Calculated properties

BaCu2Se2 (Pnma), (001) surface, 16.0 Å film
functional: HSE12s
electron affinity χ: 1.86 eV

Ga2AlP3 (Cc), (010) surface, 17.3 Å film
functional: DFT-r2SCAN
electron affinity χ: 4.24 eV

Ta2WMoO11 (R3m), sheet, 2 layers
functional: r2SCAN+rVV10
remark: doubtful
electron affinity χ: 6.08 eV

Al₂PN(010) surface (Cm, monoclinic), 10.4 Å thick film
functional: DFT-r2SCAN
electron affinity χ: 2.98 eV

Ga₂SnI₆ (R3, rhombohedral), nanosheet, 1-layer
functional: HSE06+D3
electron affinity χ: 3.39 eV

MgHg₄STe₄(100) surface (I4̄m2, tetragonal), 4.5 Å thick film
functional: DFT-r2SCAN
electron affinity χ: 4.34 eV

Ga₃P₂As(100) surface (C2/m, monoclinic), 11.8 Å thick film
functional: DFT-r2SCAN
electron affinity χ: 3.94 eV

Cd₅S₂Se₂Te(010) surface (Cm, monoclinic), 4.3 Å thick film
functional: DFT-PBEsol
electron affinity χ: 3.74 eV

InGa₃PAs₃(010) surface (P1, triclinic), 8.1 Å thick film
functional: DFT-PBEsol
electron affinity χ: 4.01 eV

Rb₂CdO₂(001) surface (Pbcn, orthorhombic), 9.4 Å thick film
functional: DFT-PBEsol
electron affinity χ: 1.89 eV

MgS(101) surface (P4₂/mnm, tetragonal), 10.5 Å thick film
functional: TASK
electron affinity χ: 1.04 eV

Ti₂Se₃(101̄1) surface (R3̄c, rhombohedral), 5.2 Å thick film
functional: DFT-HSE06
electron affinity χ: 4.41 eV

Au₂BrI (P4₂cm, tetragonal), nanosheet, 4-layer
functional: r2SCAN+D3(BJ)
remark: doubtful
electron affinity χ: 2.97 eV

SrZrPI (R3m), (11-20) surface, 8.1 Å film
functional: rMS-RPBEl
electron affinity χ: 2.00 eV

Pt2S3Se (C2/m), sheet, 2 layers
functional: rev-vdW-DF2
electron affinity χ: 4.97 eV

MgCd2STe2 (Cm), (010) surface, 4.4 Å film
functional: PBEsol+D3(BJ)
electron affinity χ: 3.08 eV